DFT results

crystal	case	theory	remark	surface-normal component of the infrared intensity per cell [km/mol]
Q³ α-cristobalite SiO<sub>2</sub>(101) surface (4.9 SiOH nm⁻²)	band of the O-H stretch of weakly hydrogen-bonded OH bonded to Si (one mode per cell) at the reacting site after the step O-SiMe3* + SiH2Cl2 → O-SiH2Cl* + SiMe3Cl (earlier: SiMe3(NMe2) binds at O-H and loses NMe2 as HNMe2), 1.6 nm² supercell	rev-vdW-DF2	not checked against measurements; the product may have lower forms	83